DFT results

We ran r²SCAN+D3(BJ)-ATM on Li2HgSiSe4 (space group No. 121) and found that its effective mass of electrons is 0.19 m_e. We ran DFT-LDA on LuNi (space group No. 221) and found that its average volume per atom is 16.5 Å^3/atom. We ran PET-OMAD-S (machine-learned potential) on Mg3Pd2Cu (space group No. 123) (remark: without LO-TO splitting) and found that its maximum zone-center phonon frequency (no LO-TO splitting) is 283 cm⁻¹. When MgCdZnTeO6 (space group R3) is calculated with HSE06 hybrid DFT, the theoretical bandgap energy is 3.57 eV. When Ba2HfSe4 (space group I4/mmm) (+0.5% biaxial strain in the (001) plane) is calculated with PET-OMAD-S+D3(BJ) (machine-learned potential), the softest optical mode frequency at q = 0 (negative if unstable) is 32.52 cm⁻¹. When RaSrSTe (space group No. 160) is calculated with r2SCAN meta-GGA, the εs is 12.0. We ran DFT (PBEsol) on MgPt2Ni (space group No. 12) and found that its average volume per atom is 13.9 Å^3/atom. When Hf2Ru6C (space group No. 225) is calculated with SCAN (remark: doubtful: it includes the strain energy of another functional's geometry), the formation enthalpy is -0.41 eV per atom. When MnNi3Ga2 (space group No. 164) (+1.5% equibiaxial strain in (0001)) is calculated with DFT-LDA, the theoretical bandgap energy is 0.00 eV. When BaTeI (space group No. 71) is calculated with evGW0@PBEsol, the theoretical bandgap energy is 2.56 eV. When TiPtSi (space group No. 216) (P = 8 GPa) is calculated with DFT (PBEsol) (remark: without LO-TO splitting), the maximum zone-center phonon frequency (no LO-TO splitting) is 319 cm⁻¹. We ran DFT-LDA on fluorite-type nickel disilicide (+2.4% equibiaxial strain in (111)) and found that its ρλ figure of merit for basal-plane transport is 11.21 10⁻¹⁶ Ω m², its ρ0λ along c is 13.56 10⁻¹⁶ Ω m², its E_strained − E_unstrained is 12.76 meV/atom and its average in-plane normal stress (+ tensile, − compressive) is 6.578 GPa.